HSE06 (partly with r2SCAN force constants) + T-matrix and Boltzmann transport gives a Zn-on-Si substitution (Zn_Si) in 4H-SiC (4H, hex. Si site, net charge -1, 1 unpaired spin, 1E+20 defects/cc, excl. free-carrier scattering, orientation avg.) (remark: the same calculation in r2SCAN missed its lab check on dopants that give free carriers; the defect's scattering is probably a little low; leaves out scattering by the defect's spin or reorientation; rough, as its electronic state depends on the k-points) a phonon heat conductivity at a temperature of 200 K of 308 W/(m·K), a phonon heat conductivity at a temperature of 400 K of 138 W/(m·K) and a phonon heat conductivity at a temperature of 600 K of 94.7 W/(m·K).